Simulation summary

α-cristobalite SiO2(101) with 4.9 single silanols per nm², band of the symmetric Si-C stretch of CH3 bonded to Si (mixed with the symmetric Si-O stretch of O bonded to two Si; one mode per cell) at the reacting site before the step O-SiMe3* + ZnEt2 → O-ZnEt* + SiMe3Et (earlier: SiMe3(NMe2) binds at O-H and loses NMe2 as HNMe2), 1.6 nm² cell by r2SCAN+rVV10 (remark: less sure, as it couples to atoms that were held) => contribution of the assigned motion to the band 72 %